Computed values

At the r2SCAN+U level, Sc2InPuO8 in Cmmm, no. 65 shows an average Sc Bader charge of 2.13 e, an average In Bader charge of 2.01 e, an average Pu Bader charge of 2.80 e and an average O Bader charge of -1.14 e.
At the DFT (r2SCAN) level, Zr6AgIn in Pm-3 shows an average Zr Bader charge of 0.57 e, an average Ag Bader charge of -1.83 e and an average In Bader charge of -1.61 e.
According to DFT (r2SCAN), CePt5Sb in P-1, no. 2 has an average Ce Bader charge of 1.74 e, an average Pt Bader charge of -0.51 e and an average Sb Bader charge of 0.82 e.
According to r2SCAN+rVV10, CdZnTe2 in R3m, no. 160 has an average Cd Bader charge of 0.58 e, an average Zn Bader charge of 0.62 e and an average Te Bader charge of -0.60 e.
At the DFT (r2SCAN) level, Lu2Ni21B6 in Fm-3m, no. 225 shows an average Lu Bader charge of 1.54 e, an average Ni Bader charge of -0.06 e and an average B Bader charge of -0.30 e.
At the r2SCAN+rVV10 level, C8H9N3 in P21/c, no. 14 shows an average C Bader charge of 0.32 e, an average H Bader charge of 0.15 e and an average N Bader charge of -1.29 e.
According to r2SCAN+rVV10, MgSb in Pnma has an average Mg Bader charge of 1.57 e and an average Sb Bader charge of -1.57 e.
At the DFT (r2SCAN) level, Ca2Cu3Al2 in C2/m, no. 12 shows an average Ca Bader charge of 1.33 e, an average Cu Bader charge of -1.32 e and an average Al Bader charge of 0.65 e.
At the DFT (r2SCAN) level, CuZr6N4 in Cmcm, no. 63 shows an average Cu Bader charge of -1.95 e, an average Zr Bader charge of 1.64 e and an average N Bader charge of -1.97 e.
According to DFT (r2SCAN), Ti3CrCo2 in P4/mmm, no. 123 has an average Ti Bader charge of 1.19 e, an average Cr Bader charge of -0.93 e and an average Co Bader charge of -1.31 e.
At the DFT (r2SCAN) level, HfCu9In2 in R-3m, no. 166 shows an average Hf Bader charge of 1.71 e, an average Cu Bader charge of -0.26 e and an average In Bader charge of 0.33 e.
According to DFT (r2SCAN), La2ZnSnO6 in R-3 has an average La Bader charge of 2.15 e, an average Zn Bader charge of 1.38 e, an average Sn Bader charge of 2.52 e and an average O Bader charge of -1.37 e.
At the r2SCAN+rVV10 level, La4Sb2N in I4/mmm, no. 139 shows an average La Bader charge of 1.38 e, an average Sb Bader charge of -1.86 e and an average N Bader charge of -1.81 e.
At the DFT (r2SCAN) level, MgZrMn2Ge2 in P4mm, no. 99 shows an average Mg Bader charge of 1.59 e, an average Zr Bader charge of 1.41 e, an average Mn Bader charge of 0.23 e and an average Ge Bader charge of -1.74 e.
According to DFT (r2SCAN), Sr2CoGe2 in C2/m, no. 12 has an average Sr Bader charge of 1.30 e, an average Co Bader charge of -0.26 e and an average Ge Bader charge of -1.17 e.
At the DFT (r2SCAN) level, Ba2La3Si7 in P-62m, no. 189 shows an average Ba Bader charge of 1.15 e, an average La Bader charge of 1.34 e and an average Si Bader charge of -0.91 e.
According to DFT (r2SCAN), HfZrNiCu in Amm2, no. 38 has an average Hf Bader charge of 1.41 e, an average Zr Bader charge of 1.42 e, an average Ni Bader charge of -1.48 e and an average Cu Bader charge of -1.35 e.
According to r2SCAN+rVV10, Sc2Se3 in P21/m has an average Sc Bader charge of 1.79 e and an average Se Bader charge of -1.19 e.
According to DFT (r2SCAN), Ho3PON4 in I4/mcm, no. 140 has an average Ho Bader charge of 2.05 e, an average P Bader charge of 3.54 e, an average O Bader charge of -1.43 e and an average N Bader charge of -2.06 e.
According to r2SCAN+rVV10, Na3LiHf2Te6 in C2/m, no. 12 has an average Na Bader charge of 0.85 e, an average Li Bader charge of 0.90 e, an average Hf Bader charge of 1.91 e and an average Te Bader charge of -1.21 e.
At the DFT (r2SCAN) level, BiZrGe2O8 in I-4m2 shows an average Bi Bader charge of 2.36 e, an average Zr Bader charge of 2.76 e, an average Ge Bader charge of 2.45 e and an average O Bader charge of -1.25 e.
According to DFT (r2SCAN), Nb2Ru3Al in Cmmm, no. 65 has an average Nb Bader charge of 1.22 e, an average Ru Bader charge of -1.43 e and an average Al Bader charge of 1.85 e.
According to r2SCAN+U, La2NiAlO6 in C2/m, no. 12 has an average La Bader charge of 2.16 e, an average Ni Bader charge of 1.47 e, an average Al Bader charge of 2.59 e and an average O Bader charge of -1.39 e.
At the DFT (r2SCAN) level, MgPd4Zn in C2/m, no. 12 shows an average Mg Bader charge of 1.59 e, an average Pd Bader charge of -0.51 e and an average Zn Bader charge of 0.44 e.